Simulation summary

crystal, space group, case, functional, remark, result
Zn3S2Te, "P3m1, No. 156", -, LDA, -, formation energy from the elements -0.7 eV/atom
AuCuPd7, "Cm, No. 8", -, AM05, -, cell volume per atom 14 Å^3/atom
TiTl2FCl4, "P4/mmm, No. 123", "S_Cl, substitution level 1/16", PET-OMat-S (machine-learned potential), -, substitution energy 1.1 eV
In2IrO6, "Pnnm, No. 58", "(001)-oriented surface, 8.7 Å thick", PBEsol, -, surface energy per unit area 1.3 J m⁻²
Ga3FeMg2, "P63/mmc, No. 194", -, PBEsol, -, DOS near E_F (about ±0.4 eV) 0.575 states/eV per atom; spin polarization around the Fermi energy -18.17 %; shear modulus (VRH average) 44.19 GPa; polycrystalline Young's modulus (Hill) 113.2 GPa; single-crystal elastic constant C11 133.1 GPa; single-crystal elastic constant C12 60.57 GPa
Al2Cu2PtRu3, "Fmmm, No. 69", -, MACE-MPA-0 (machine-learned potential), -, shear modulus (VRH average) 96.41 GPa; polycrystalline Young's modulus (Hill) 251.1 GPa; frequency of the highest optical mode at Γ in the computed cell 321.4 cm^-1; ν (Hill average) 0.302; longitudinal sound speed in the polycrystalline material 5.672 km/s; transverse elastic wave velocity in the polycrystal 3.020 km/s
CrRhAs, P31m, "Mo substituting for Cr, 1 in 9", r2SCAN, not the ground state, substitution energy 0.8 eV
WYO4, "C2/c, No. 15", "(010)-oriented surface, 5.5 Å thick", HSE06, doubtful: the cell's symmetry or starting geometry may have kept it from a lower structure, work function 3.5 eV
ordered Mg2PtIn0.5Al0.5, "P-6m2, No. 187", "(11-20)-oriented surface, 4.5 Å thick", PBEsol, -, work function 3.9 eV
IrTiGe, "P-6m2, No. 187", -, LDA, -, DOS near E_F (about ±0.4 eV) 0.638 states/eV per atom
Cu4MgCa2Si3, "P-4m2, No. 115", "Bi_Si (4-fold site), substitution level 1/12", HSEsol, -, DOS near E_F (about ±0.4 eV) 0.314 states/eV per atom
ZrTi2Sn2S10, -, "As substituting for S (next to 3 Ti) in a sheet, 1 in 30", HSE06, -, theoretical widest gap in the density of states around E_F 0.680 eV; theoretical energy gap between occupied and unoccupied states 0.000 eV
ordered GeSe0.25Te0.75, "P2/c, No. 13", -, HSE06, -, theoretical E_g 0.7 eV
Li3SbS4, "Pmn21, No. 31", -, PBEsol, -, volumetric mass density 2.614 g/cm^3; average distance from each atom to its closest neighbor 2.369 Å; cell parameter a 7.928 Å; unit-cell parameter b 6.816 Å; c 6.368 Å; mean bond length at the Li site for 4-fold coordination 2.429 Å
V5Se2S2, "C2/m, No. 12", "S_Se^{×}, 27-atom host supercell", r2SCAN+rVV10+SOC, -, DOS near E_F (about ±0.4 eV) 0.650 states/eV per atom
CuAgBa2, "R3m, No. 160", "(11-20)-oriented surface, 4.6 Å thick", PBEsol, -, surface energy per unit area 0.6 J m⁻²